DFT results

According to r2SCAN+rVV10, ordered Hf0.25Ti0.75Si2 (space group #38) (remark: doubtful: it includes the strain energy of another functional's geometry) has a formation energy of -0.57 eV per atom.